Computed values

At the rev-vdW-DF2 level, the band of the C-H stretch of CH bonded to two C and Zr (5 modes per cell) at the reacting site after the step O-SiMe3* + ZrCp(NMe2)3 → O-Zr(C5H5)(NMe2)2* + SiMe3(NMe2) (earlier: SiMe3(NMe2) binds at O-H and loses NMe2 as HNMe2) on α-cristobalite SiO2(101) with 4.9 single silanols per nm² (1.6 nm² cell) (remark: the product may have lower forms) shows an average length of the stretching bonds of 1.090 angstrom.